formula  symmetry  case  theory  remark  result
La8Sb5S3  #166  -  DFT-HSE06  -  calculated energy gap 0.00 eV
Ru4Rh5  #139  neutral interstitial O, simulation box of 27 atoms  DFT-r2SCAN  -  largest host-atom relaxation distance 0.159 Å
(001) ZrVSe4 surface  #4  slab thickness = 13.1 Å  DFT-PBEsol  -  mean nearest-neighbour distance 2.511 Å; slab thickness between the outermost nuclei 12.50 Å; shortest interatomic contact 2.411 Å
K2NaGa3Te6  #12  -  WC  doubtful: the cell and its end members may not have kept one structure  energy relative to the composition-weighted average of NaGaTe2 and KGaTe2 in their R-3m forms 4.746 meV per atom
SiTeI  C2/m  -  rVV10  -  K0 20 GPa
(100) Hf2ZrNi surface  #62  slab thickness = 8.8 Å  DFT-PBEsol  -  calculated energy gap 0.00 eV
MgCd3Te4  Pmm2  Hg substituting for Cd (site 1 of 2), 1 in 12  DFT-HSE06  -  calculated largest eigenvalue gap in the neighborhood of the Fermi level 1.815 eV; calculated E_LUMO − E_HOMO 1.815 eV
WMo3S2Se6  #6  neutral Se monovacancy (site 2 of 6), simulation box of 24 atoms  r2SCAN50  -  calculated largest eigenvalue gap in the neighborhood of the Fermi level 2.282 eV; calculated E_LUMO − E_HOMO 2.282 eV